{"compound": "TaRu3", "space_group": "Pm-3m, cubic", "method": "PET-OMAD-S (machine-learned potential)", "volume per atom [Å3/atom]": 14}